Calculated properties

Sb randomly substituted for Al in tetragonal CuAl2 (I4/mcm) (2.9 defects per 100 lattice sites, i.e. 4% of the Al sublattice) was studied in DFT (PBEsol), where its typical d_NN(Sb–Sb) equals 4.94 Å, its typical distance d(Sb–Cu) to the closest Cu atom equals 2.64 Å, its typical distance d(Sb–Al) to the closest Al atom equals 2.76 Å, its typical d_NN(Cu–Cu) equals 2.42 Å, its typical distance d(Cu–Al) to the closest Al atom equals 2.53 Å and its typical d_NN(Al–Al) equals 2.71 Å.